DFT results

r2SCAN with semicore states predicts that an O atom (bonded to 1 In, 1 Ga and 1 Zn at 1.84 to 2.08 Å) in a-InGaZnO$_{4}$ (pristine, quenched model 8) (remark: such values missed their lab check; a learned potential made the glass) has a ¹⁷O C_Q of 5.36 MHz.